Computed values

Compound & Space group & System & Theory & Remark & Heat of solution of bulk chromium at the Ru-rich limit [eV] & Heat of solution of bulk chromium at the Ti-rich limit [eV] \\
\hline
Ru1 Ti1 & Pm$\bar{3}$m, #221 & Ti-site Cr, Δμ$_{i}$ ≤ 0 and vacancy E$_{f}$ ≥ 0 as the only bounds on the rich limits, no limits from other compounds & optB86b-vdW on r²SCAN geometries & not checked against measurements & 0.55 & 2.08 \\